Task: estimate the a learned potential, which relaxed it where DFT didn't result for MnSbF<sub>8</sub> (P-1, #2).
Answer: E<sub>form</sub> (relaxed and evaluated with an ML potential) -2.448 eV/atom